Relaxed structures from a DFT study of Ni on Si's site at the Si core of the 90° Shockley partial in SiC (F-43m)

They can include metastable forms and reference structures, such as a clean host or a free molecule. Learned potentials proposed many of the starting structures, and made any amorphous part.

The defect in the dipole's cell (C288NiSi287, charge +3, net moment 1 μB), relaxed in r2SCAN:
576
Lattice="15.0888 -15.1411 0.0158 16.9147 15.1411 -0.0209 0 0 12.3218" pbc="T T T"
C 12.056 -10.418 0.01
Si 13.836 -9.781 0.008
C 8.443 -7.887 0.017
C 13.823 -7.884 0.006
C 15.642 -5.363 0.003
C 20.928 -5.378 0.005
Si 22.702 -4.781 0.021
Si 6.618 -4.697 0.012
C 22.754 -2.899 0.021
C 27.853 -2.917 0.005
C 6.573 -2.776 0.007
Si 2.897 -2.2 0.007
C 2.673 -0.307 0.005
Si 6.134 0.428 0.005
Si 10.977 0.487 0.01
C 27.273 2.155 0.003
C 5.875 2.28 0.003
C 11.002 2.296 0
Si 29.047 2.826 -0.009
Si 12.804 2.891 -0.001
C 12.842 4.748 0.004
C 18.147 4.734 -0.002
C 23.547 4.679 0.027
Si 25.351 5.321 0.004
Si 9.341 5.395 -0.006
Si 14.622 5.374 0
Si 19.949 5.354 0.002
C 9.341 7.242 0
C 14.631 7.249 0.004
C 19.969 7.256 0
Si 11.106 7.857 0.019
Si 16.401 7.887 -0.002
Si 21.761 7.885 0.006
C 11.085 9.715 0.046
C 16.37 9.774 -0.006
C 21.747 9.799 -0.004
Si 12.832 10.357 0.004
Si 18.136 10.409 -0.009
C 18.052 12.302 -0.018
C 8.075 -0.25 0.067
Si 23.543 2.752 0.063
Si 24.527 -2.322 0.168
C 25.06 -0.5 0.604
C 26.597 -0.494 1.313
C 13.062 -12.937 1.543
Si 14.819 -12.295 1.546
C 14.742 -10.407 1.547
C 20.029 -10.354 1.536
Si 16.505 -9.768 1.546
C 11.13 -7.891 1.548
C 16.492 -7.883 1.544
C 21.776 -7.871 1.541
Si 12.929 -7.261 1.547
Si 18.26 -7.246 1.543
C 12.963 -5.354 1.545
C 18.291 -5.367 1.541
C 7.554 -5.304 1.55
Si 9.37 -4.693 1.526
Si 14.771 -4.735 1.543
Si 20.067 -4.748 1.544
C 20.146 -2.867 1.537
C 9.422 -2.761 1.493
C 14.869 -2.838 1.54
Si 11.307 -2.189 1.522
Si 16.692 -2.208 1.534
C 22.167 -0.381 1.485
C 11.609 -0.291 1.532
C 16.915 -0.319 1.517
Si 13.461 0.346 1.529
Si 18.753 0.312 1.493
Si 30.187 0.312 1.504
Si 3.495 0.357 1.546
C 3.266 2.235 1.531
C 13.618 2.221 1.535
C 18.949 2.199 1.524
C 8.416 2.35 1.545
Si 26.271 2.721 1.55
Si 20.791 2.803 1.53
Si 4.97 2.93 1.527
Si 15.418 2.855 1.534
C 15.484 4.736 1.539
C 20.842 4.708 1.54
C 26.244 4.661 1.538
C 10.21 4.779 1.543
Si 6.688 5.423 1.519
Si 11.983 5.383 1.548
Si 17.273 5.37 1.538
C 22.667 7.249 1.548
C 17.291 7.26 1.538
Si 13.749 7.875 1.546
Si 19.074 7.891 1.538
C 13.719 9.749 1.546
C 19.051 9.79 1.534
Si 15.469 10.396 1.534
Si 20.831 10.429 1.535
C 15.384 12.282 1.52
Si 17.123 12.929 1.519
C 16.917 14.822 1.506
Si 11.131 -9.812 1.551
Si 23.547 -7.283 1.551
Si 7.544 -7.246 1.559
C 23.545 -5.441 1.558
Si 25.296 -4.833 1.624
C 3.851 -2.807 1.553
Si 21.924 -2.27 1.551
Si 26.971 -2.328 1.552
Si 5.633 -2.143 1.561
C 5.373 -0.244 1.569
Si 8.467 0.547 1.595
Si 10.189 2.94 1.558
Si 22.652 5.322 1.566
C 11.986 7.239 1.556
C 25.267 -2.993 1.714
C 24.383 2.105 1.654
Si 23.919 0.231 1.866
C 29.294 -0.337 3.006
Si 21.336 0.268 3.015
Si 27.409 0.263 2.959
C 15.722 -12.926 3.086
Si 17.46 -12.278 3.09
C 12.053 -10.425 3.088
C 17.397 -10.399 3.087
Si 13.834 -9.785 3.087
Si 19.142 -9.745 3.085
C 8.442 -7.891 3.097
C 13.823 -7.888 3.086
C 19.131 -7.88 3.085
Si 15.607 -7.257 3.085
Si 20.892 -7.26 3.083
Si 10.237 -7.249 3.089
C 15.643 -5.365 3.083
C 20.903 -5.409 3.084
C 10.26 -5.317 3.083
Si 22.671 -4.839 3.091
Si 6.656 -4.657 3.094
Si 12.08 -4.718 3.086
Si 17.431 -4.735 3.082
C 22.676 -3.016 3.087
C 27.857 -2.902 3.099
C 12.155 -2.805 3.087
C 17.528 -2.847 3.076
C 6.663 -2.669 3.093
Si 2.882 -2.199 3.083
Si 14.015 -2.204 3.081
Si 19.323 -2.223 3.074
Si 8.599 -2.149 3.065
C 2.657 -0.304 3.074
C 9.139 -0.304 3.052
C 14.242 -0.312 3.08
C 19.534 -0.335 3.052
Si 0.837 0.326 3.063
Si 16.087 0.327 3.067
Si 10.874 0.367 3.108
C 11.011 2.239 3.077
C 16.267 2.211 3.071
C 21.652 2.155 3.093
C 27.249 2.161 3.062
C 5.814 2.373 3.078
Si 18.081 2.842 3.068
Si 29.037 2.816 3.058
Si 12.79 2.868 3.081
Si 7.546 3.015 3.071
C 12.841 4.737 3.084
C 18.152 4.734 3.075
C 23.544 4.677 3.127
C 7.57 4.839 3.063
Si 25.351 5.317 3.086
Si 9.339 5.418 3.079
Si 14.619 5.37 3.081
Si 19.955 5.355 3.08
C 14.63 7.246 3.083
C 9.34 7.26 3.082
C 19.977 7.263 3.078
Si 11.11 7.856 3.102
Si 16.4 7.885 3.079
Si 21.772 7.897 3.084
C 11.096 9.703 3.128
C 16.368 9.772 3.074
C 21.769 9.827 3.075
Si 12.833 10.362 3.092
Si 18.132 10.406 3.071
C 18.043 12.298 3.06
Si 14.475 12.917 3.052
Si 6.012 0.534 3.172
Si 23.532 2.752 3.184
Si 24.359 -2.345 3.265
C 23.843 -0.513 3.73
Si 8.122 0.543 4.313
C 22.3 -0.501 4.401
C 26.741 -0.381 4.544
C 13.045 -12.94 4.62
Si 14.81 -12.3 4.625
C 14.737 -10.41 4.628
C 20.027 -10.351 4.637
Si 11.15 -9.789 4.631
Si 16.501 -9.771 4.628
C 11.141 -7.878 4.628
C 16.489 -7.886 4.627
C 21.775 -7.861 4.628
Si 12.935 -7.255 4.626
Si 23.547 -7.27 4.639
Si 7.543 -7.248 4.637
Si 18.257 -7.25 4.626
C 12.968 -5.352 4.623
C 18.286 -5.373 4.624
C 23.547 -5.422 4.644
C 7.553 -5.309 4.634
Si 20.061 -4.762 4.624
Si 9.367 -4.691 4.635
Si 14.773 -4.733 4.622
C 20.133 -2.89 4.619
C 3.825 -2.828 4.62
C 9.411 -2.755 4.645
C 14.872 -2.838 4.619
Si 21.907 -2.327 4.609
Si 26.966 -2.271 4.629
Si 5.591 -2.159 4.621
Si 16.691 -2.206 4.616
C 16.906 -0.318 4.611
Si 3.435 0.347 4.632
Si 13.451 0.345 4.639
Si 18.729 0.316 4.596
Si 30.162 0.309 4.566
C 3.256 2.233 4.621
C 13.627 2.222 4.619
C 18.936 2.204 4.613
C 8.426 2.344 4.571
Si 20.771 2.817 4.618
Si 26.342 2.801 4.635
Si 4.962 2.932 4.625
Si 10.184 2.928 4.6
Si 15.423 2.854 4.614
C 15.488 4.736 4.619
C 20.834 4.718 4.625
C 26.28 4.706 4.621
C 10.211 4.777 4.611
Si 22.645 5.333 4.647
Si 6.685 5.434 4.609
Si 11.984 5.383 4.625
Si 17.275 5.367 4.617
C 11.988 7.24 4.637
C 17.29 7.256 4.618
C 22.664 7.254 4.629
Si 13.751 7.873 4.625
Si 19.072 7.885 4.618
C 13.722 9.744 4.625
C 19.045 9.781 4.611
Si 15.469 10.398 4.613
Si 20.821 10.416 4.612
C 15.381 12.287 4.599
Si 17.12 12.931 4.597
C 16.909 14.824 4.577
Si 25.305 -4.82 4.682
C 25.283 -2.971 4.738
Si 11.299 -2.177 4.651
C 5.215 -0.278 4.656
C 11.593 -0.281 4.678
C 24.558 2.139 4.739
Si 24.992 0.258 4.951
C 7.859 -0.285 5.969
Si 21.509 0.26 6.044
Si 8.331 -2.162 6.111
C 19.619 -0.338 6.097
C 29.375 -0.34 6.123
Si 27.574 0.262 6.079
C 21.684 2.156 6.135
C 5.874 2.266 6.144
Si 7.574 2.974 6.11
C 7.574 4.811 6.136
Si 9.341 5.407 6.149
C 18.044 12.299 6.142
Si 14.48 12.908 6.141
C 15.716 -12.927 6.169
Si 17.455 -12.278 6.171
C 12.057 -10.418 6.172
C 17.397 -10.396 6.171
Si 13.836 -9.782 6.17
Si 19.142 -9.734 6.17
C 8.443 -7.889 6.178
C 13.824 -7.885 6.168
C 19.138 -7.866 6.169
Si 10.24 -7.253 6.171
Si 15.607 -7.255 6.167
Si 20.904 -7.243 6.17
C 15.643 -5.363 6.164
C 20.928 -5.376 6.17
C 10.27 -5.33 6.165
Si 22.702 -4.78 6.183
Si 6.604 -4.71 6.17
Si 12.089 -4.726 6.166
Si 17.432 -4.733 6.163
C 22.755 -2.898 6.183
C 27.854 -2.915 6.166
C 6.539 -2.804 6.163
C 12.183 -2.825 6.166
C 17.532 -2.843 6.157
Si 2.885 -2.203 6.167
Si 14.027 -2.206 6.163
Si 19.334 -2.22 6.15
C 2.648 -0.309 6.18
C 14.265 -0.316 6.166
Si 0.821 0.324 6.157
Si 16.082 0.325 6.152
Si 6.043 0.387 6.167
Si 10.964 0.51 6.228
C 16.264 2.211 6.157
C 27.273 2.155 6.165
C 11.045 2.337 6.151
Si 18.075 2.844 6.153
Si 23.543 2.751 6.224
Si 29.047 2.826 6.154
Si 12.824 2.906 6.156
C 18.147 4.733 6.159
C 23.547 4.678 6.188
C 12.856 4.762 6.163
Si 25.351 5.32 6.164
Si 14.629 5.381 6.161
Si 19.948 5.352 6.163
C 9.341 7.251 6.158
C 14.635 7.255 6.164
C 19.967 7.252 6.161
Si 11.107 7.862 6.179
Si 16.403 7.889 6.158
Si 21.757 7.879 6.166
C 11.086 9.719 6.207
C 16.369 9.775 6.154
C 21.737 9.788 6.155
Si 12.833 10.359 6.164
Si 18.133 10.407 6.151
Si 24.527 -2.322 6.33
C 25.061 -0.5 6.765
Si 8.701 0.549 7.356
C 26.597 -0.494 7.475
C 9.393 -2.714 7.64
C 22.167 -0.382 7.646
C 8.444 2.344 7.622
C 13.061 -12.937 7.707
Si 14.818 -12.296 7.71
C 14.741 -10.407 7.71
C 20.035 -10.37 7.7
Si 11.131 -9.812 7.714
Si 16.504 -9.768 7.71
C 11.13 -7.891 7.712
C 16.492 -7.883 7.707
C 21.778 -7.881 7.707
Si 12.93 -7.262 7.709
Si 23.547 -7.286 7.713
Si 7.544 -7.248 7.719
Si 18.26 -7.246 7.708
C 12.965 -5.357 7.708
C 18.291 -5.366 7.704
C 23.544 -5.443 7.72
C 7.55 -5.307 7.708
Si 9.36 -4.678 7.686
Si 14.772 -4.736 7.705
Si 20.067 -4.749 7.708
C 20.146 -2.867 7.699
C 3.836 -2.818 7.711
C 14.873 -2.84 7.704
Si 21.924 -2.271 7.712
Si 26.971 -2.329 7.714
Si 5.614 -2.173 7.719
Si 11.307 -2.172 7.686
Si 16.694 -2.207 7.697
C 11.644 -0.291 7.74
C 16.922 -0.319 7.682
Si 13.463 0.342 7.707
Si 18.756 0.312 7.655
Si 30.185 0.311 7.67
Si 3.478 0.353 7.716
C 3.271 2.231 7.694
C 13.623 2.221 7.699
C 18.95 2.199 7.687
Si 26.27 2.721 7.711
Si 20.791 2.802 7.692
Si 4.984 2.91 7.674
Si 15.418 2.854 7.697
Si 10.195 2.968 7.687
C 15.486 4.736 7.701
C 20.842 4.707 7.702
C 26.244 4.661 7.699
C 10.215 4.801 7.697
Si 22.652 5.321 7.727
Si 6.694 5.409 7.682
Si 11.988 5.392 7.704
Si 17.273 5.369 7.699
C 11.989 7.246 7.716
C 22.666 7.247 7.709
C 17.289 7.258 7.7
Si 13.751 7.878 7.706
Si 19.072 7.887 7.699
C 13.719 9.751 7.708
C 19.046 9.785 7.694
Si 15.469 10.397 7.695
Si 20.823 10.419 7.694
C 15.383 12.282 7.683
Si 17.122 12.929 7.682
C 16.914 14.821 7.677
Si 25.295 -4.834 7.785
C 5.371 -0.272 7.754
C 24.383 2.105 7.815
C 25.267 -2.994 7.875
Si 23.919 0.231 8.027
C 8.919 -0.212 9.009
Si 27.407 0.263 9.121
C 15.728 -12.927 9.249
C 17.399 -10.401 9.249
Si 13.834 -9.785 9.249
Si 19.147 -9.754 9.246
C 13.823 -7.889 9.248
C 19.133 -7.887 9.246
Si 15.606 -7.258 9.246
Si 20.895 -7.268 9.246
Si 10.235 -7.244 9.248
C 15.644 -5.366 9.244
C 20.904 -5.415 9.247
C 10.255 -5.305 9.239
Si 12.08 -4.718 9.244
Si 17.431 -4.735 9.243
C 22.676 -3.019 9.248
C 12.154 -2.811 9.244
C 17.529 -2.847 9.238
C 6.639 -2.704 9.246
Si 2.885 -2.204 9.248
Si 14.016 -2.206 9.242
Si 19.324 -2.222 9.236
Si 8.526 -2.114 9.21
C 2.669 -0.308 9.249
C 14.257 -0.316 9.248
C 19.536 -0.335 9.214
C 29.291 -0.338 9.169
Si 0.839 0.326 9.232
Si 16.093 0.326 9.232
Si 21.337 0.268 9.177
Si 10.763 0.392 9.244
C 16.265 2.21 9.235
C 27.248 2.161 9.224
C 5.852 2.319 9.223
C 10.991 2.252 9.222
Si 18.08 2.841 9.231
Si 29.036 2.815 9.22
Si 7.592 2.925 9.198
Si 12.777 2.867 9.233
C 12.837 4.737 9.242
C 18.151 4.733 9.237
C 7.582 4.785 9.218
Si 25.351 5.318 9.247
Si 9.338 5.404 9.236
Si 14.616 5.369 9.24
Si 19.953 5.354 9.241
C 14.628 7.245 9.244
C 9.338 7.25 9.245
C 19.975 7.26 9.239
Si 16.399 7.884 9.24
Si 21.769 7.892 9.245
C 16.367 9.771 9.236
C 21.763 9.819 9.235
Si 18.132 10.405 9.233
C 18.045 12.298 9.224
Si 14.474 12.916 9.215
Si 17.468 -12.279 9.252
C 12.053 -10.425 9.25
C 8.442 -7.889 9.258
Si 22.671 -4.842 9.253
Si 6.648 -4.67 9.252
C 27.856 -2.903 9.261
Si 6.035 0.502 9.3
C 21.652 2.155 9.255
Si 23.532 2.753 9.345
C 23.544 4.678 9.288
Si 11.108 7.851 9.262
C 11.094 9.699 9.289
Si 12.832 10.36 9.253
Si 24.359 -2.347 9.427
C 23.843 -0.514 9.891
C 22.301 -0.502 10.563
Ni 8.137 0.398 10.58
C 26.739 -0.382 10.706
Si 30.162 0.308 10.728
C 8.413 2.314 10.747
C 16.909 14.822 10.739
C 13.047 -12.94 10.781
Si 14.812 -12.3 10.786
C 14.738 -10.411 10.789
C 20.039 -10.367 10.79
Si 11.149 -9.788 10.791
Si 16.502 -9.771 10.788
C 11.14 -7.877 10.786
C 16.489 -7.887 10.787
C 21.781 -7.881 10.787
Si 12.934 -7.255 10.786
Si 18.257 -7.251 10.784
Si 23.548 -7.279 10.801
Si 7.543 -7.246 10.799
C 12.968 -5.353 10.781
C 18.286 -5.374 10.784
C 23.547 -5.429 10.806
C 7.552 -5.306 10.794
Si 20.06 -4.763 10.784
Si 25.304 -4.824 10.844
Si 9.36 -4.677 10.788
Si 14.773 -4.735 10.782
C 20.133 -2.891 10.78
C 3.84 -2.822 10.785
C 14.873 -2.841 10.779
C 9.394 -2.722 10.787
Si 21.907 -2.327 10.77
Si 26.965 -2.273 10.791
Si 5.616 -2.175 10.784
Si 11.286 -2.184 10.793
Si 16.693 -2.207 10.777
C 5.332 -0.281 10.81
C 11.537 -0.288 10.791
C 16.912 -0.319 10.773
Si 13.439 0.346 10.778
Si 18.732 0.316 10.758
Si 3.474 0.352 10.789
C 3.28 2.232 10.777
C 13.607 2.22 10.778
C 18.936 2.204 10.774
Si 20.771 2.817 10.779
Si 26.341 2.802 10.796
Si 4.993 2.917 10.785
Si 10.165 2.901 10.756
Si 15.414 2.852 10.774
C 15.482 4.734 10.78
C 20.835 4.718 10.786
C 26.28 4.707 10.782
C 10.202 4.761 10.775
Si 22.645 5.334 10.809
Si 6.701 5.405 10.764
Si 11.978 5.372 10.783
Si 17.272 5.367 10.778
C 11.983 7.232 10.799
C 17.289 7.256 10.779
C 22.664 7.255 10.79
Si 13.748 7.868 10.786
Si 19.073 7.885 10.779
C 13.72 9.74 10.787
C 19.048 9.784 10.773
Si 15.468 10.396 10.775
Si 20.826 10.418 10.774
C 15.382 12.286 10.761
Si 17.122 12.93 10.76
C 25.282 -2.974 10.899
C 24.558 2.139 10.9
Si 24.991 0.257 11.112
Si 21.509 0.26 12.205
Si 27.573 0.261 12.239
C 15.723 -12.926 12.325
Si 17.463 -12.278 12.33
C 17.4 -10.396 12.327
Si 19.146 -9.736 12.323
C 19.139 -7.867 12.323
Si 10.24 -7.252 12.327
Si 15.607 -7.255 12.327
Si 20.906 -7.246 12.324
C 10.268 -5.33 12.317
Si 12.087 -4.727 12.321
Si 17.431 -4.734 12.323
C 12.178 -2.823 12.315
C 17.531 -2.844 12.318
Si 8.388 -2.155 12.316
Si 14.023 -2.208 12.317
Si 19.334 -2.22 12.311
C 14.251 -0.316 12.311
C 19.62 -0.338 12.259
C 29.373 -0.341 12.283
Si 0.833 0.326 12.309
Si 16.078 0.325 12.307
C 16.258 2.21 12.315
C 21.684 2.156 12.296
Si 18.074 2.844 12.312
Si 7.581 2.944 12.295
C 7.581 4.794 12.306
Si 14.479 12.907 12.301
